As substituting for Bi in BiBO3 [P21/c] (1 in 8) was studied in DFT (LDA) (remark: doubtful: it includes the strain energy of another functional's geometry), where its substitution energy equals 1.39 eV. Within DFT (r2SCAN), the (101) surface of MoPt3Cu2 [P4/mmm] (10.7 Å film) is found to have a γ_surf of 2.19 J m-2. Within DFT (LDA), Ta substituting for Hf (14-fold site) in Hf6CoP2 [P31m] (1 in 18) (remark: doubtful: it includes the strain energy of another functional's geometry) is found to have a substitution energy of 0.17 eV. Within PET-OMat-S (machine-learned potential), a neutral vacancy on the Ba sublattice (VBa) (14-fold site) in Ba3In3Ga2 [P63/mmc] (relative to the pure elements, supercell of 32 atoms) is found to have an energy of formation of 1.89 eV.